At the r2SCAN meta-GGA level, Cd2Sn2AsSb3 (space group C2, No. 5) (+3% uniaxial strain along [100], other dimensions held) shows a computed E_gap of 0.00 eV. At the BLYP level, Hf2ZrWN4 (space group Pmm2) (remark: doubtful: it includes the strain energy of another functional's geometry) shows an E_f of -1.41 eV/atom.